Computed values

At the r²SCAN level, an H atom (neighbours In at 1.90 Å (which has 4 O), In at 1.94 Å (4 O); nearest O at 2.52 and 2.60 Å) at an O vacancy holding two H (charge 0; as two H on metals; the missing O was bonded to 3 In and 1 Ga; nearest metals In at 1.9 Å, In at 2.1 Å, Ga at 2.4 Å, In at 2.5 Å and In at 3.9 Å) in amorphous oxide of In and Ga in the atomic ratio 1:1 (remark: such values missed their lab check, which had only other elements; a learned potential made the glass) shows a quadrupole coupling C_Q of ²H of 0.047 MHz and a field-gradient asymmetry η of 0.26.
At the HSE level, W at an interstitial site (W_i) in ZB gallium(III) arsenide (charge +3, spin 3/2, about Td symmetry, nucleus: As with 4 Ga at 2.37 to 2.47 Å, 5.06 Å from the atom with the most spin, mean of 4 alike) shows a quadrupole coupling eQVzz/h of ⁷⁵As of 79.0 MHz, a field-gradient asymmetry η of 0.00, a net spin on the atom (in its Voronoi cell) of 0.016 electrons, a net s spin on the atom (in its PAW sphere) of 0.001 electrons and a net p spin on the atom (in its PAW sphere) of 0.009 electrons.
At the PBEsol at r2SCAN's lattice level, the C–Sn complex (C_P–Sn_In) in cubic indium(III) phosphide (F-43m) (defect charge 0, point group C3v) shows a bond length C-Sn (at the defect, 64-site cell, one k-point) of 2.201 Å.
At the rev-vdW-DF2 level, SiH2I2 on a ScSi(010) surface terminated by both Sc and Si atoms (indexed with c < a < b) (remark: an adsorbate has partly split; some starts fell apart, so it may be short-lived) shows a shortest bond from adsorbate I to surface Sc of 2.84 Å, a shortest bond from adsorbate Si to surface Sc of 2.98 Å, a shortest bond from adsorbate H to surface Sc of 2.14 Å, a longest I-Si bond length within the adsorbate of 2.99 Å and a Si-H bond length within the adsorbate of 1.59 Å.
According to HSE, N on O's site next to Zn on Al's site in α-Al2O3 (R-3c) (charge 0, spin 1, about C1 symmetry, nucleus: Al with 5 O at 1.84 to 1.97 Å and 1 N at 1.90 Å, 1.9 Å from the atom with the most spin) (remark: the isotropic part lacks core polarization) has an isotropic ²⁷Al hyperfine coupling a of -21.4 MHz and an axial ²⁷Al hyperfine coupling b (A∥ = a + 2b) of 1.16 MHz.
At the B3LYP-D4/C-PCM level, the second intermediate state on the reaction path for In–P bond rupture by HBr in water-solvated In(OH)2(H2O)-PH2 (cluster model for InP) (3 further explicit waters, etchant at 1 mol/L, its parts already together, a path on which the metal first binds the new group; at this point: with the bond whole and a new group other than water on the metal) shows a In-P distance (bond to the leaving group) of 2.767 Å, a In-Br distance (new bond) of 2.590 Å and an angle between the new bond and the bond to the leaving group of 90 degrees.
At the r2SCAN-D4//ωB97X-D3(BJ) level, the gas-phase protolysis HfI4 + (CH3)2NNH2 → Hf(CH3N(CH3)NH)I3 + HI (remark: the same calculation in ωB97M-V missed its lab check on transition metals' reaction enthalpies) shows a reaction enthalpy at 298 K of -3.5 kJ/mol.
At the HSE06 band edges on the r2SCAN+rVV10 line-up level, a short-circuited Mo(110)/wurtzite Al0.67Sc0.33N(0001)/Mo(110) capacitor (8 cation planes thick, ordered alloy with zigzag chains of the rarer cation, at -2% biaxial strain, bcc Mo strained to fit the film, abrupt single-domain model) (remark: this method missed its lab check; the electrode is strained by up to 6.3%) shows an electron barrier (interface that the polarization points away from) of 1.43 eV, an electron barrier (interface that the polarization points toward) of 2.08 eV, a hole barrier (interface that the polarization points away from) of 3.11 eV and a hole barrier (interface that the polarization points toward) of 2.46 eV.